Calculations on a Ga atom (bonded to 4 O at 1.80 to 1.85 Å) in amorphous In-Ga-O with In:Ga = 1:1 (quenched, defect-free, sample ID 4) with LAK on r2SCAN geometries (remark: such values missed their lab check; a learned potential made the glass) yield a C_Q (e²qQ/h) of ⁷¹Ga of -12.8 MHz.